crystal	system	method	remark	isotropic O-17 hyperfine coupling of the atom with the most spin (charge state -1) [MHz]
oxygen interstitial near the heterointerface of an amorphous HfO$_{2}$ film on amorphous In$_{2}$O$_{3}$	3.4 Å deep in the a-HfO$_{2}$ layer measured from interface 2, with bonds to 3 Hf and 1 O when charged 0, and to 3 Hf when charged -2	HSE	one site in one model; this method missed its lab check	-55.0